Simulation summary

The (112̄0) face of Mg₂S₃SeZn₂ (space group P3m1) (d_slab = 7.9 Å) was studied in DFT (PBEsol), where its valence band maximum below the vacuum level equals 6.1 eV.